{"compound": "dissociation of adsorbed H2O2 into 2 adsorbed OH on Rh(111) at a Cp precoverage of 1.9 nm⁻²", "system": "in-plane cell area 1.57 nm²", "method": "r²SCAN+rVV10//rev-vdW-DF2", "remark": "the same calculation in rev-vdW-DF2 missed its lab check on clean surfaces' barriers; any barrier to entering the layer is left out; the slab's lower magnetic state isn't used", "transition-state energy relative to the gas-phase reactant [eV]": -0.78}
{"compound": "Sn_5 cluster on W(110) with a 1/2 ML (2×1) O overlayer in threefold hollows", "system": "most stable configuration found, no reaction with the surface", "method": "DFT (PBEsol)", "remark": "the same calculation in r2SCAN+rVV10 missed its lab check; the flat form isn't level", "binding energy per atom relative to isolated adatoms (positive = bound) [eV]": -0.05, "reaction energy for dissociation into adsorbed fragments of 3 and 2 atoms [eV]": -0.33}
{"compound": "AlN (aluminum nitride)", "system": "pair made of an Al vacancy and a N vacancy, spin-polarized, total moment 1 μB at charge state +1 and 0 μB at charge state 0, not the lowest-energy structure but a metastable one at charge state 0", "method": "DFT (r2SCAN)", "remark": "such barriers missed their lab check, and real ones can be far lower", "Marcus barrier height for hole trapping at the defect with charge 0 [eV]": 0.19}
{"compound": "H interstitial near the Ge(001) interface with HfO2", "system": "2.3 Å into the Ge from interface 2, the lower (001) face of Ge against HfO2, bonded to 2 Ge at charge +1, bonded to 1 Ge at charge -1, Fermi level at the VBM of Ge, against H2 molecules", "method": "HISS", "remark": "one site in one model; not checked against measurements", "ΔEf, charge state +1 [eV]": 0.97, "ΔEf, charge state 0 [eV]": 1.55}
{"compound": "first saddle point for oxidation of the Si-Ge bond of SiF3-Ge(SiH3)3, a cluster model of SiGe, by H2O2 in water", "system": "3 further explicit waters, etchant at 1 mol/L, multistep oxidation; at this point: Si-O forms and H transfer", "method": "B3LYP-D4/C-PCM", "distance between the central Si and the leaving Ge [Å]": 2.390, "magnitude of the imaginary frequency ν‡ [cm⁻¹]": 409, "length of the partially formed Si-O bond [Å]": 1.908, "∠(incoming group···central atom–leaving group) [°]": 92}
{"compound": "the reaction CH3CH2OH* → CH3CHOH* + H* on Ru(0001) precovered with 1.9 (Cp) per nm²", "system": "1.59 nm² cell", "method": "r²SCAN+rVV10//rev-vdW-DF2", "remark": "the same calculation in rev-vdW-DF2 missed its lab check on clean surfaces' barriers; any barrier to entering the layer is left out", "transition-state energy relative to the gas-phase reactant [eV]": -0.13}
{"compound": "otherwise clean Ge(001)-2×1 under +1.5% in-plane strain", "system": "reaction SiH2Cl* → SiH2* + Cl* (decomposition of an adsorbed fragment; the group's Cl moves to a surface Ge atom that is three or more bonds from its site, and its Si atom bonds to a surface Ge atom that is two bonds from its site) at the two atoms of one dimer (Ge-SiH2Cl and Ge-Cl), A = 2.64 nm² per surface cell", "method": "RPBE//r²SCAN+rVV10", "remark": "r2SCAN+rVV10 missed its lab check on barriers; a state with two lone dangling bonds may have a lower, spin-polarized form; may be too high, as neighbouring dimers tilt alike at a saddle", "Ea [eV]": 1.19, "energy barrier of the reverse step [eV]": 0.54}
{"compound": "amorphous Si2N2O with 1.7 NH2, 3.4 OH and 3.4 NH per nm², after adsorbing 0.8 HF per nm²", "system": "surface area of 1.18 nm² per cell", "method": "r²SCAN+rVV10", "remark": "a rebuilt layer, which a real surface needn't reach; from a provisional projection; one patch of a glass that a learned potential made; the starting surface has a lower form", "mean F-Si ICOHP for added fluorine bonded to 1 Si [eV]": -8.73, "avg. F-Si bond order from ICOBI, added F on 1 Si": 0.64}
{"compound": "the reaction Al(CH2CHCH2)I* → Al(CH2CHCH2)* + I* on Al-terminated Ni2Al3(10-11)", "method": "rev-vdW-DF2", "breaking Al-I bond distance at the TS [Å]": 4.00, "imaginary frequency of the transition state (magnitude, rigid slab) [cm⁻¹]": 12, "Bader charge on the adsorbate in the transition state (net) [e]": -1.80, "ΔZPE‡ (forward) [eV]": -0.01}
{"compound": "amorphous oxide with a metal composition of In:Ga:Zn = 5:1:6", "system": "Zn atom (bonded to 4 O; 3.58 Å from the defect) at interstitial H (charge -1; as a hydroxyl; nearest metals Zn at 2.4 Å, Zn at 2.4 Å, Zn at 2.4 Å, Ga at 2.6 Å and In at 2.7 Å)", "method": "LAK on r²SCAN geometries", "remark": "such values missed their lab check; a learned potential made the glass; it may ionize in a larger cell; metals trap two of the electrons, and in HSE06 such forms are almost never as stable as charge +1; includes a lasting rearrangement of the glass", "⁶⁷Zn quadrupolar coupling constant C_Q [MHz]": 16.8}
{"compound": "polar orthorhombic (Pca21) HfO2 with Be on 3.12% of the cation sites and compensating vacancies on 1.56% of the O sites", "system": "clamped to the polar phase's (001) plane at +2% biaxial strain, in its own lowest orientation, one quasi-random Hf31BeO63 cell", "method": "r²SCAN+rVV10", "ECN of Be": 3.0, "d_mean(Be), bond length [Å]": 1.578, "ECN of Hf": 6.5, "d_mean(Hf), bond length [Å]": 2.133, "ECN of O": 3.2, "d_mean(O), bond length [Å]": 2.109}
{"compound": "amorphous phase of InGaZnO4", "system": "reaction In-O + H2 → In-H + H-O of one molecule with one In-O bond, at one typical 2.26 Å bond of the attacked InO6 unit, leaving-group O attached to 2 Zn and 2 In, its other bonds at 90°, 99° and 132° to this one", "method": "PBE0-D3(BJ) on r²SCAN+rVV10 geometries", "remark": "not checked against measurements; a learned potential made the glass; the search is unsure in glasses with a metal", "ΔE(free molecule + empty glass → pre-reaction complex) [eV]": 0.85}
{"compound": "amorphous Al2O3/monolayer MoS2 stack", "system": "Mo atom (bonded to 5 S at 2.37 to 2.39 Å; 2.4 Å from the defect's centre; 2.9 Å into the monolayer MoS2 from the other interface) at an S vacancy (charge -2; spin moment 2 μB; 1.6 Å into the monolayer MoS2 from the interface) in a stack", "method": "PBEsol ΔSCF on HSE06+D3(BJ) geometries", "remark": "atoms' shifts narrowly missed their lab check; one small model of the interface; the mean of any spin-split line", "Mo 3d binding-energy shift relative to the defect-free monolayer MoS2 mean line [eV]": -1.52}
{"compound": "the reaction Ti(N(CH3)2)2Cl2* → Ti(N(CH3)2)2Cl* + Cl* on Si-terminated C49-TiSi2(021) (axes a < c < b)", "method": "optB88-vdW//rev-vdW-DF2", "remark": "this method puts whole depositions too far uphill", "reaction energy at infinite separation of the adsorbed species [eV]": -0.37}
{"compound": "clean monoclinic HfO2(-111) surface", "system": "surface Hf atom (bonded to H and 6 O; 0.9 Å below the adsorbate-free surface's top heavy atom; one of 2 alike) beside intact adsorbed SiH4, adsorbed at a surface density of 0.76 × 10¹⁴ per cm²", "method": "r²SCAN on r²SCAN+rVV10 geometries", "remark": "at best metastable, as a reacted form is lower", "ground-state Bader charge of Hf [e]": 2.60, "Bader charge on core-ionised Hf, counting the hole's positive charge [e]": 2.70, "range of initial-state Hf 4f7/2 core-level shifts among like atoms (max − min) [eV]": 0.14}
{"compound": "HfSiO4 (hafnium silicate)", "space_group": "I4_1/amd", "system": "Y on the Hf site, net spin moment: 1 μB for charge 0, 0 μB for charge -1", "method": "DD-r²SCAN + one-dimensional multiphonon theory with HSE06 coupling", "remark": "the carrier changes its orbital on the way; from an extrapolated curve; other routes probably dominate; near or past the s-wave limit, so it only shows fast capture; such values missed their lab check badly, and real capture can be far faster", "hole-capture cross section of the -1 charge state at 300 K, direct multiphonon process [cm²]": 3e-13}
{"compound": "bare amorphous Al2O3", "system": "reaction Al(acnac)* + Hacnac(g) → Al(acnac)2* + H* (on O) (acnac = 4-iminopent-2-en-2-olate) at a top Al atom (originally bonded to 3 O), 1.11 nm² cell", "method": "ωB97M-V//r²SCAN+rVV10", "remark": "not checked against measurements; a state may be metastable; crowded by its periodic images; one patch of a glass that a learned potential made", "reaction energy for uptake of the ligand [eV]": -2.01}
{"compound": "otherwise H-saturated Si(110) surface", "system": "band of the antisymmetric C-H stretch of CH3 bonded to Si (2 modes per cell) at the reacting site after the step SiH3CH3(g) → SiH2CH3* + H* (at two bonded surface atoms (bare Ge and bare Ge)), in-plane cell area of 1.3 nm²", "method": "DFT (PBEsol)", "remark": "the product may have lower forms", "mean length of the bonds involved in the stretch [Å]": 1.103}
{"compound": "Pca2₁ Hf0.5Zr0.5O2 with 6.25% Lu on cation sites, compensated by vacancies on 1.56% of O sites", "system": "(111) film, 0% biaxial strain, Hf15Zr15Lu2O63 SQS cell, homogeneous polarization switching with polar and spacer layers interchanged", "method": "DFT (r2SCAN)", "remark": "the same calculation in r2SCAN+rVV10 missed its lab check; real films switch at far lower fields", "forward intrinsic coercive field (maximum-slope estimate from the switching path) [MV/cm]": 11.0, "homogeneous-switching coercive field from the path's steepest slope, backward [MV/cm]": 9.7}
{"compound": "gas-phase insertion pathway from IrCl3 + SiCl2 to Ir(SiCl3)Cl2", "method": "CCSD(T)//ωB97X-D3(BJ)", "remark": "the same calculation in ωB97M-V missed its lab check on transition metals' reaction enthalpies; a large T1 diagnostic; strong spin-orbit coupling is left out", "enthalpy change of the reaction at 298 K [kJ mol⁻¹]": -314.0}
{"compound": "4H-silicon carbide", "system": "pair made of Ti on the Si site and a C interstitial, 4H polytype, charge 0, on the Si site with 4 C at 1.88 to 1.89 Å and the C site with 4 Si at 1.89 Å, atom: C with 1 C at 1.34 Å, 1 Si at 1.73 Å and 1 Ti at 2.01 Å, part of the defect", "method": "HSE06 ΔSCF on r²SCAN geometries", "remark": "such values missed their lab check; less sure, as charge may have moved towards the hole", "ΔEB(C 1s) relative to the perfect-crystal C site average [eV]": 0.69}
{"compound": "H atom transfer from adsorbed CH3NCH to the Si-terminated Mo5Si3(110) surface, leaving CH3NC*", "method": "RPBE//rev-vdW-DF2", "remark": "not checked against measurements", "reaction energy at infinite separation of the adsorbed species [eV]": 0.21}
{"compound": "the reaction Ti(CH3)2Cp2* + H* → Ti(CH3)Cp2* + CH4* on Si/Ti-terminated Ti5Si3(0001)", "method": "harmonic transition-state theory on r²SCAN+rVV10//rev-vdW-DF2", "remark": "the same calculation in rev-vdW-DF2 missed its lab check on barriers; run without spin, with rev-vdW-DF2's change with spin added; the program warned about an electronic state", "log₁₀(k1/s⁻¹), forward step, per site with θ = 1 for each adsorbed reactant, T = 200 °C": -13.2, "log₁₀(k1/s⁻¹), forward step, per site with θ = 1 for each adsorbed reactant, T = 300 °C": -8.3, "log₁₀(k1/s⁻¹), forward step, per site with θ = 1 for each adsorbed reactant, T = 400 °C": -5.0}
{"compound": "Rh atom inserted into amorphous Ta3N5", "system": "-1 charge state, Fermi level at the middle of the gap, averaged over supercells using the most stable site in each", "method": "DFT (r2SCAN)", "remark": "not checked against measurements; a learned potential made the glass; charge or spin leaves the guest in some cells", "solution energy relative to bulk Rh [eV]": 0.83, "solution energy relative to a free Rh atom [eV]": -4.57}
{"compound": "Ti atom inserted into amorphous HfO2", "system": "q = 0, ensemble mean over amorphous models, lowest-energy site in each", "method": "PBEsol on r²SCAN geometries", "remark": "not checked against measurements; a learned potential made the glass; an electronic state is unsure; the glass settled further in some cells; this method may prefer other sites", "solution energy relative to bulk Ti [eV]": 0.47, "solution energy relative to a free Ti atom [eV]": -5.36}
{"compound": "amorphous InZnO_x (In/Zn = 1/3)", "system": "O atom (bonded to 3 Zn; to 4 Zn without the defect; 1.65 Å from the defect) at interstitial H (charge +1; as a hydroxyl; nearest metals Zn at 2.4 Å, Zn at 2.5 Å, In at 2.6 Å, In at 2.9 Å and Zn at 2.9 Å)", "method": "LAK on r²SCAN geometries", "remark": "such values missed their lab check; a learned potential made the glass; includes a lasting rearrangement of the glass", "C_Q(¹⁷O) [MHz]": 3.49}
{"compound": "rutile magnesium fluoride", "system": "Ni interstitial", "method": "r²SCAN with HSE06 band edges", "remark": "a lower state may be missing; a further charge may be stable", "maximum stable charge state [e]": 2}
{"compound": "a shorted capacitor of polar (Pca21) HfO2 (111) between Ru(0001) electrodes", "system": "6 cation planes thick, hcp Ru strained to fit the film, abrupt single-domain model, polarization counted from cubic fluorite, with 1/2 O removed for each outermost cation at its top interface, polarized away from the top interface", "method": "RPBE on r²SCAN+rVV10 geometries", "remark": "not checked against measurements", "out-of-plane E-field in the film (negative if depolarizing) [MV/cm]": 2.5}
{"compound": "gaseous Rh(hfac)(CO)", "system": "name: carbonyl(hexafluoroacetylacetonato)rhodium", "method": "G0W0@ωB97X-D3(BJ)//ωB97X-D3(BJ)", "remark": "not checked against measurements", "binding energy of the occupied level numbered 1 from the HOMO, degenerate sets counted once [eV]": 8.6, "binding energy of the occupied level numbered 2 from the HOMO, degenerate sets counted once [eV]": 9.0, "binding energy of the occupied level numbered 3 from the HOMO, degenerate sets counted once [eV]": 9.4, "binding energy of the occupied level numbered 4 from the HOMO, degenerate sets counted once [eV]": 10.1, "binding energy of the occupied level numbered 5 from the HOMO, degenerate sets counted once [eV]": 10.4, "binding energy of the occupied level numbered 6 from the HOMO, degenerate sets counted once [eV]": 11.8}
{"compound": "diamond (carbon)", "system": "pair made of a single vacancy and a single vacancy, net spin moment: 1 μB for charge +1, 2 μB for charge 0", "method": "DD-r²SCAN", "remark": "the spin is unsure; a real capture probably passes through an excited state; such barriers missed their lab check, and real ones can be far lower", "Marcus barrier height for hole trapping at the defect with charge 0 [eV]": 1.45}
{"compound": "ScF3(100) at its fivefold site", "system": "reaction Sc* + NMe3(g) → Sc(NMe3)* at a top Sc atom (originally bonded to 5 F), surface area of 1.62 nm² per cell", "method": "ωB97M-V//r²SCAN+rVV10", "remark": "not checked against measurements; includes a rearrangement of the surface", "reaction energy for uptake of the ligand [eV]": -1.81}
{"compound": "Cu", "space_group": "Fm-3m", "system": "Ta-S pair (Ta on Cu's site and S on Cu's site), 108-site supercell, 2.46 Å apart, on lattice sites 2.53 Å apart, sharing 4 host neighbours", "method": "DFT (r2SCAN)", "change in relaxation volume upon pair formation [Å3]": -0.2, "maximum displacement d_max of the host atoms [Å]": 0.18, "Bader charge on Ta [e]": 1.23, "nearest Ta–Cu separation [Å]": 2.59, "off-centre shift of tantalum relative to its lattice site [Å]": 0.15, "Bader charge on S [e]": -0.83}